Hf3MnIr2 [P4/mmm, tetragonal] by PET-OMat-S (machine-learned potential) -> E_form -0.7 eV atom⁻¹
Hf2Pt3Ni3 [P6_3/mmc, hexagonal], Y_{Hf} (site 2 of 2), 1 in every 12 substituted by rVV10 -> electronic density of states near the Fermi level (within about 0.4 eV) 0.361 states/eV per atom
Ca4Sn8Bi5Sb3 [Cm, monoclinic] by GGA-PBEsol -> volume 28 Å^3/atom
La3IrSn3Ge2 [P-62m] by GGA-PBEsol -> E_form -0.8 eV atom⁻¹
NiPt7Al4 [Pm, monoclinic] by PET-OMat-S (machine-learned potential) -> aggregate shear-wave velocity VS 2.132 km/s, Debye temperature from elastic constants 292.4 K
Fe13Si3 [Pm-3m, cubic], V_{Fe}^{×} (site 4 of 4), cell size N_atoms = 32 by r2SCAN meta-GGA -> electronic density of states near the Fermi level (within about 0.4 eV) 0.660 states/eV per atom, spin polarisation near the Fermi level -41.85 %, total spin moment ms of the cell 60.83 Bohr magnetons, maximum site-projected spin moment 2.946 Bohr magnetons
CaCuBi [Pnma, orthorhombic] by SevenNet-0 (machine-learned potential) -> E_form -0.5 eV atom⁻¹
Cu2ZnGeTe4 [I-4], Sn substituting for Cu (site 1 of 2), 1 in 10 by r2SCAN meta-GGA -> substitution energy 1.7 eV